Simulation summary

optB88-vdW predicts that Sn4AuAg3Sb4 (P-43m, #215) has a calculated band gap of 0.0 eV.
r²SCAN gives RhOsBaP2 (I-4m2, #119) a calculated band gap of 0.0 eV.
r²SCAN+rVV10 gives a Ga2Ni5Si(100) slab (I4/mmm, #139) (7.3 Å thick) a calculated band gap of 0.0 eV.
LAK predicts that Mg6Si3Ge (Amm2, #38) has a calculated band gap of 0.0 eV.
rev-vdW-DF2 predicts that an AlZn2CaSi(100) slab (I-4m2, #119) (10.0 Å thick) has a calculated band gap of 0.0 eV.
PBEsol predicts that the (110) surface of Zr4WZn3 (P4/mmm) (9.5 Å film) has a calculated band gap of 0.0 eV.
r²SCAN gives a Nb2Ba2O7(110) slab (C2/m, #12) (6.2 Å thick) a calculated band gap of 4.5 eV.
HSE06 predicts that the (010) surface of TaNbMnB4 (Imm2) (8.0 Å film) has a calculated band gap of 0.0 eV.
HSE06+D3 gives a two-dimensional (2D) nanosheet of Lu2CAt2 (P-3m1, #164) (1-layer slab) a calculated band gap of 0.7 eV.
HSE12s gives an IrNb8(110) slab (I4/mmm, #139) (20.5 Å thick) a calculated band gap of 0.0 eV.
HISS predicts that an Ag2CaGeF8(010) slab (Cmmm, #65) (3.8 Å thick) has a calculated band gap of 5.2 eV.
MS-B86bl gives Bi2Sb2Te3 (R-3m) a calculated band gap of 0.0 eV.
SCAN+rVV10 predicts that CsSrBr3 (R3c) has a calculated band gap of 5.1 eV.
r²SCAN+D3(BJ)-ATM predicts that a two-dimensional (2D) nanosheet of AsS2 (C2, #5) (1-layer slab) has a calculated band gap of 2.5 eV.
HSE06 gives the (110) surface of ScNi2Zn (P4/mmm) (8.8 Å film) a calculated band gap of 0.0 eV.
HSE12s+SOC predicts that W3Nb (Fm-3m, #225) has a calculated band gap of 0.0 eV.